GGA-PBEsol gives ordered Hf0.5Ti0.5NiSi in R3m a θD from the mean sound velocity of 483.9 K.
PET-OMat-S (machine-learned potential) predicts that Rb3NbS2Te2 in Fmm2 has a θD from the mean sound velocity of 119.3 K.
GGA-PBEsol gives MoNiCu in P-6m2 a θD from the mean sound velocity of 482.4 K.
GGA-PBEsol predicts that Zr6C5O in C2/m has a θD from the mean sound velocity of 713.3 K.